First-principles data

Compound, Symmetry, Method, K0 [GPa]
C4 Hf1 Si1 V2, P3m1, PET-OMAD-S (machine-learned potential), 180